Crystal  Case  Method  Energy difference E(S = 3/2) minus E(S = 1/2) [kJ/mol]
gaseous Ru(hfac)3  of the crystal in space group P21/c, Z = 4 (primitive cell), hypothetical packing adopted from the Cr analogue  r2SCAN on an unrelaxed geometry taken from a crystal  176